Calculations on those unreacted Si-H bonds that were held in place (7 per cell) around the step Cl* + H* → HCl(g) (at two bonded surface atoms (Si-Cl and Ge-H)) on otherwise H-covered Si(110) (1.3 nm² cell) with finite-field PBEsol (remark: not checked against measurements; each bond is taken as a local mode) yield a sum of the infrared intensities of their stretching vibrations before the step, for light polarized along the surface normal of 46 km/mol.

Calculations on a Ga atom (with a share of the trapped electrons; neighbours O at 1.87, 1.88 and 1.91 Å; nearest metal Ga at 2.43 Å; 2.99 Å from the defect) at interstitial H (charge -1; as a hydroxyl; nearest metals Ga at 2.4 Å, Ga at 2.5 Å, Ga at 2.8 Å, Ga at 3.0 Å and Ga at 3.2 Å) in non-crystalline Ga-Zn oxide of metal composition Ga:Zn = 5:1 with HSE06 on r²SCAN geometries (remark: such values missed their lab check; a learned potential made the glass; metals trap two of the electrons; includes a lasting rearrangement of the glass) yield a gallium-71 quadrupolar coupling C_Q of -21.8 MHz and a quadrupolar asymmetry parameter ηQ of 0.62.

Calculations on CH2CC on the (100) surface of iridium with rev-vdW-DF2 yield a d(C_ads–Ir_surf), shortest of 1.96 angstrom, a maximum C-C bond length within the adsorbate of 1.43 angstrom and a C-H bond length of the adsorbed species of 1.09 angstrom.

With (RPA+rSE)@PBEsol//r²SCAN+rVV10, we obtain for the reaction O(surface) + H2S(g) → S(surface) + H2O(g) on initially bare α-Al2O3(0001), after replacing 2.9 O per nm² by S (1.37 nm² supercell) (remark: not checked against measurements; a rebuilt layer, which a real surface needn't reach) a mean ΔE_rxn from zero up to this coverage of 0.88 eV.

With BEEF-vdW on rev-vdW-DF2 geometries, we obtain for an ordered monolayer of the amine C8H19N (R-NH2 → RNH2*, R = octyl) on clean β-Mo2N(001) slab (packing density 5.54 molecules/nm², 1 per supercell) (remark: not checked against measurements; r2SCAN+rVV10's magnetism here may be an artefact) a work function of the surface without the monolayer of 4.06 eV.

With DFT (PBEsol), we obtain for the band of the symmetric C-H stretch of CH3 bonded to C (one mode per cell) at the reacting site after the step Hf-O-H* + ZnEt2 → Hf-O-ZnEt* + C2H6 (earlier: HfCl4 binds at O-H and loses Cl as HCl, then H2O replaces the grafted group's Cl with OH, releasing HCl (three times)) on α-cristobalite SiO2(101) with 4.9 single silanols per nm² (1.6 nm² cell) (remark: another conformer than in r2SCAN+rVV10; the product may have lower forms) a mean internuclear distance r of the bonds taking part in the stretch of 1.105 angstrom.

Calculations on the reaction Co(EtCp)2* → Co(cyclo[C(CHCH3)CHCHCHCH])(EtCp)* + H* on Si-terminated CoSi2(111) precovered with 2.0 (EtCp) per nm² (supercell area of 1.49 nm²) with rev-vdW-DF2 (remark: the layer rearranges into a higher form than its reference, and a lower one may exist; the search may have missed a lower arrangement of the layer) yield a d(C–H) at the transition state for the bond being cleaved of 1.68 angstrom, a TS imaginary mode frequency with a frozen slab (absolute value) of 897 cm⁻¹, a transition-state net Bader charge of the adsorbate of 0.06 e and a change in forward activation energy on including zero-point energy of -0.19 eV.

Calculations on rock salt AlN with In on 4.17% of the cation sites and Gd on 4.17% of the cation sites (stress-free, one quasi-random Al44In2Gd2N48 cell) with r2SCAN meta-GGA (remark: not checked against measurements) yield a lattice constant a of 4.129 angstrom.

Calculations on the gas-phase dissociative ionization e⁻ + Pt(OH)(dmap) → Pt(dmap)⁺ + OH + 2 e⁻ (dmap: 1-dimethylamino-2-propoxo) with r²SCAN-D4//ωB97X-D3(BJ) (remark: not checked against measurements) yield a thermodynamic threshold energy at 0 K of 10.38 eV.

Calculations on brittle cleavage along a (100) sheet of Se solutes occupying Cu lattice sites in copper (Cu) (Fm-3m, cubic) (Γ_Se = 3.92 nm⁻² (1 per 4 primitive 2D cells), cell charge q = 0, cleaved between atomic planes spaced by 1.79 Å) with r²SCAN+rVV10 on r²SCAN geometries (remark: the same calculation in r2SCAN missed its lab check) yield an E_seg per Se atom (bulk → relaxed cleavage surface, negative values weaken cohesion) of -1.91 eV and a relative change in relaxed work of separation with respect to the pure crystal of -29.4 %.

With rev-vdW-DF2 on r²SCAN+rVV10 geometries, we obtain for one CO2 molecule in amorphous TiSi2O6 (at one cell's lowest site, centred 3.05 Å from the nearest atom of the undisturbed glass, closest contact O to O 3.04 Å) (remark: not checked against measurements; a learned potential made the glass; for the intact gas, which may also react with the glass) a solution energy E_sol (gas-phase reference, negative = bound) of -0.45 eV.

Calculations on a substitutional chromium impurity at the zirconium site in m-zirconium dioxide (charge -1, spin 3/2, about C1 symmetry, nucleus: Cr with 6 O at 1.93 to 2.23 Å, part of the defect and with the most spin) with r²SCAN on HSE06 geometries (remark: not checked against measurements) yield a nuclear quadrupole coupling e²qQ/h of ⁵³Cr of 6.39 MHz.

Calculations on an additional He atom in a-TaN (not ZPE-corrected, mean across cells) with r2SCAN meta-GGA (remark: not checked against measurements; one hop may have a higher saddle; an unconverged hop may be higher; the chain of hops may not join up in DFT; for H in metallic glasses such barriers are mostly above the measured ones; a learned potential made the glass) yield an activation energy for helium permeation per atom, relative to the gas of 3.87 eV and an Ea for diffusion of 3.17 eV.

With a collision-limit estimate on CCSD(T)//PBE0-D3(BJ), we obtain for the gas-phase reaction [Ca(NH2)2]2 → 2 Ca(NH2)2 (remark: not checked against measurements) a common logarithm of an upper bound on the high-pressure-limit rate constant in s⁻¹ at 200 °C of -15.6, a common logarithm of an upper bound on the high-pressure-limit rate constant in s⁻¹ at 300 °C of -9.6 and a common logarithm of an upper bound on the high-pressure-limit rate constant in s⁻¹ at 400 °C of -5.4.

With LAK on r²SCAN geometries, we obtain for an O atom (bonded to 3 Ga; 3.88 Å from the defect) at interstitial H (charge +1; as a hydroxyl; nearest metals Zn at 2.4 Å, Ga at 2.5 Å, Ga at 2.8 Å, Ga at 2.8 Å and Ga at 2.9 Å) in amorphous Ga-Zn oxide (Ga:Zn = 2:1) (remark: such values missed their lab check; a learned potential made the glass; includes a lasting rearrangement of the glass) a ¹⁷O QCC (C_Q) of 4.11 MHz.

With r2SCAN meta-GGA, we obtain for Bi at the Σ13 (431)[-111] symmetric tilt grain boundary in bcc Mo (one solute per 1.01 nm² of GB, occupying the Mo site that is most compressed) (remark: this method missed its lab check) a segregation energy relative to a substitutional site in bulk Mo (negative = favorable segregation) of -0.48 eV.

With transition-state theory on r²SCAN+rVV10, we obtain for the reaction Si-C + H2S → Si-SH + H-C of one molecule with one Si-C bond in hydrogenated amorphous silicon carbide (SiC:H) with 42% H (modelled as Si40C44H60) (at one 1.89 Å bond picked for a low product, with the attacked Si bonded to 4 C, and the leaving C to 1 H and 3 Si at angles of 84°, 113° and 116° to the bond) (remark: not checked against measurements; the glass is a bond-switching model; may be several orders of magnitude too high; the highest of 2 saddles; rough, as the saddle's unstable mode wasn't resolved; no tunnelling or back reaction) a log10 of the first-order rate constant in s⁻¹ at 25 °C for a molecule adjacent to the bond of -16.2 and a log10(r/s⁻¹) for the per-bond rate r at 25 °C and an equilibrium gas pressure of 1 bar of -28.2.

Calculations on interstitial Ag in ZrSiO4 (I41/amd) with HSE06 hybrid DFT yield a r_min(Ag–O), charge state q = +3 of 1.92 angstrom, a r_min(Ag–O), charge state q = +2 of 2.01 angstrom, a r_min(Ag–O), charge state q = +1 of 2.13 angstrom and a r_min(Ag–O), charge state q = -1 of 2.24 angstrom.

With r²SCAN+rVV10, we obtain for an isolated slab with 8 metal-atom layers built from bulk P42/nmc Hf0.5Zr0.5O2 in the (100) orientation (bare slab with cations ordered in alternating Hf and Zr planes, Miller indices for a 3.6 × 3.6 × 5.2 Å cell) (remark: this method missed its lab check; it may have no barrier to the lower form; only metastable) a Δd_1,2/d_bulk (cation layers counted from the surface, average of both surfaces) of -15.4 %, a Δd_2,3/d_bulk (cation layers counted from the surface, average of both surfaces) of 8.8 %, a Δd_3,4/d_bulk (cation layers counted from the surface, average of both surfaces) of -2.6 % and a Δd_4,5/d_bulk (cation layers counted from the surface, average of both surfaces) of 2.3 %.

Calculations on F on O's site in Si2N2O (Cmc21) (net spin 1 μB at charge 0 and 0 μB at charge -1, in a metastable form at charge -1) with HISS (remark: one charge is never the lowest (negative U); such values missed their lab check) yield a full width at half maximum of the emission band at 0 K for hole capture at charge -1 of 0.67 eV.

With r²SCAN with HSE06 band edges, we obtain for a substitutional cerium impurity at the yttrium site in YAl3N4 (yttrium aluminum nitride) (Cm, monoclinic) (alloy with an ordered atomic arrangement) (remark: not checked against measurements) a maximum stable charge state, q_max of 1 e and a lowest thermodynamically stable charge state of 0.00 e.

Calculations on an O atom (bonded to 3 Ga; 3.46 Å from the defect) at interstitial H (charge -1; as a hydroxyl; nearest metals Ga at 2.3 Å, Ga at 2.8 Å, Ga at 2.8 Å, Ga at 2.8 Å and Ga at 3.2 Å) in non-crystalline In-Ga oxide of metal composition In:Ga = 1:5 with LAK on r²SCAN geometries (remark: such values missed their lab check; a learned potential made the glass; the structure isn't a minimum in HSE06; metals trap two of the electrons, and in HSE06 such forms are almost never as stable as charge +1) yield a ¹⁷O QCC (C_Q) of 4.77 MHz.

With r2SCAN meta-GGA, we obtain for Ta on the Cu site at the CSL interface between Al-terminated θ-CuAl2(001) and O-terminated α-quartz SiO2(0001) (one impurity atom per 1.08 nm², near-coincidence match of 3:5 surface cells, in-plane rotation 15°, misfit accommodated by straining SiO2 3.5% and -0.4%) (remark: not checked against measurements; an idealized interface, with no sites tried inside the SiO2; the partner has distorted; may depend strongly on the coverage; the conductor would break within itself first; the fracture surfaces are metastable; the bare oxygen-rich face may have a lower form) a substitutional-solute segregation energy to the CuAl2 fracture surface from bulk CuAl2 (negative for favorable segregation) of -0.97 eV.

With rev-vdW-DF2, we obtain for the band of the antisymmetric Pt-O stretch of O bonded to three Pt (2 modes per cell) at the reacting site after the step MoO2Cl2 → MoOCl2* + O* on clean Pt(111) (1.1 nm² surface cell) (remark: the product may have lower forms) a mean internuclear distance r of the bonds taking part in the stretch of 2.051 angstrom.